Calculated properties

## orthorhombic Al39Ti19Zr2 in Pmm2
r2SCAN results
ρ_calc: 3.72 g/cc
energy above the convex hull of competing phases: 14 meV/atom
E_coh: 4.48 eV/atom
N(EF): 0.38 per eV per atom

## tetragonal CdCu2SiTe4 in I-4
HSE06 results
mean atomic volume: 28.4 Å³ per atom

## monoclinic O2Si in C2/m, Na_i center
r²SCAN, against HSE06's band edges results
donor CTL below the CB minimum: 1.09 eV
deepest defect level measured from the nearest band edge: 1.09 eV

## hexagonal CaKO8P2Y in P6_4
HSE06 results
calculated bandgap: 6.73 eV

## trigonal AlCsMo2O8 in P-3m1
HSE06 results
calculated bandgap: 5.43 eV

## monoclinic Mo7ReW in C2/m
r2SCAN results
enthalpy of formation: 0.02 eV/atom

## orthorhombic Co3Ga5Ni4 in Pmm2, neutral Vac_Co center, cobalt-rich environment
r2SCAN results
defect formation energy: 0.33 eV

## ilmenite CoO3Ti
r²SCAN+U results
incompressibility: 194 GPa

## tetragonal Hf2LiN4Ta in P4/mmm
r2SCAN results
magnetic moment per atom: 0.00 Bohr magnetons per atom

## orthorhombic CdNaP in Pnma, elements: metals
r2SCAN results
minimum anti-site pair energy: 1.08 eV

## cubic AlCo7 in Fm-3m
r2SCAN results
magnetic moment per atom: 1.46 Bohr magnetons per atom

## ScNi4In in F-43m, (210) surface, no spin
r2SCAN results
surface energy σ: 2.01 J m⁻²

## K4AgAsSe in R3m
G0W0 with spin-orbit coupling results
calculated bandgap: 1.71 eV

## triclinic As32BeMg15Si15Sn in P1, (1-10) surface
r2SCAN results
surface energy σ: 0.72 J m⁻²

## trigonal Ag5F2PdPt4 in P-3m1
r2SCAN results
calculated bandgap: 0.00 eV

## rhombohedral Al3O6Ru in R32, (0001) surface
r2SCAN results
surface energy σ: 1.63 J m⁻²